A Zn atom (with a share of the trapped electrons; neighbours O at 1.92, 2.22 and 2.30 Å; nearest metal Zn at 2.39 Å; 1.66 Å from the defect) at an O vacancy holding one H (charge -1; as H on metal; the missing O was bonded to 1 Ga and 3 Zn; nearest metals Zn at 1.7 Å, Ga at 1.7 Å, Zn at 1.8 Å, Zn at 2.1 Å and Zn at 3.7 Å) in a-Ga-Zn-O (cation ratio Ga:Zn = 1:1) was studied in LAK ΔSCF on r²SCAN geometries (remark: not checked against measurements; a learned potential made the glass; it may ionize in a larger cell; metals trap two of the electrons; without the cell's charged background, about 0.2 eV higher per unit of positive charge), where its core-level Zn 2p binding-energy shift (relative to its element's mean in the defect-free film) equals -0.51 eV.
Within PBEsol ΔSCF on HSE06 geometries, a Zn atom (bonded to 4 O at 1.84 to 2.13 Å; 5.4 Å from the defect's centre; 1.7 Å into the amorphous InGaZnO4 from the interface) at an O vacancy with added H (charge +3; 0.3 Å into the amorphous InGaZnO4 from the interface) in a stack of model 2 of the amorphous SiO2/amorphous InGaZnO4 heterostructure (remark: atoms' shifts narrowly missed their lab check; one small model of the interface; includes a wider rearrangement of the stack; atoms move off their sites; the passivant doesn't stay bonded at the defect) is found to have a core-level Zn 2p binding-energy shift (relative to the same atom without the defect) of 0.66 eV, an initial-state part of the Zn 2p shift (relative to the same atom without the defect) of 0.97 eV and a final-state (screening) part of the Zn 2p shift (relative to the same atom without the defect) of -0.31 eV.